DFT results

O dangling bond (backed by one Si) with added F near the interface of SiO2 on Si0.75Ge0.25(001) strained to Si, in the amorphous SiO₂, 5.4 Å away from interface 1 by HISS (remark: one site in one model; shallow levels aren't counted; a lower structure may be missing; the passivant doesn't stay bonded at the defect; the defect moves or rebonds away from this site) => stable charge from the valence band maximum to the conduction band minimum of Si₀.₇₅Ge₀.₂₅ -1 e